With SOGGA11-X, we obtain for Al3AsP2 (Pmn2_1) a calculated bandgap of 3.7 eV. With hybrid DFT (HSE06), we obtain for Mg3S2Se (Cc) a calculated bandgap of 4.1 eV. Calculations on ordered Hf0.5Zr0.5Au (Pmmm) with SCAN+rVV10 yield a calculated bandgap of 0.0 eV. With DFT (r2SCAN), we obtain for the Ca-Ag-Sn compound CaAgSn3 (I4mm) (same cell size and shape as BaAgSn3) a calculated bandgap of 0.0 eV. With hybrid DFT (HSE06), we obtain for potassium tin hydride (K2SnH6) (P-3m1) a calculated bandgap of 1.9 eV. With HISS, we obtain for Al3Ga4NP6 (R3m) a calculated bandgap of 1.7 eV. With r2SCAN+D3(BJ), we obtain for ordered GaTe0.5S0.5 (R3m) (at 4 GPa) a calculated bandgap of 0.8 eV. Calculations on cubic CaF6Zr with GW (G0W0 from r2SCAN) yield a calculated bandgap of 11.2 eV.